Calculated properties

DFT (LDA) gives the Sb(Mo) defect in TaMoS4 [P-6m2, no. 187] (1 in 4) (remark: doubtful) a density of states within about 0.4 eV of the Fermi level of 0.462 states/eV per atom.
DFT-PBE gives the As(Sn) defect in Ag6InSn [P4/mmm, no. 123] (1 in 4) (remark: doubtful) a substitution energy of 0.34 eV.
DFT-r2SCAN predicts that the (110) Zr2TiN3 surface [I4/mmm, no. 139] (9.0 Å film) has a work function of 2.14 eV.
DFT-PBEsol predicts that the O(N) defect (next to 3 In and 3 Sc) in YSc2In2N5 [Cm, no. 8] (1 in 15) has a calculated widest gap near the Fermi level of 1.234 eV and a calculated gap between filled and empty levels of 0.000 eV.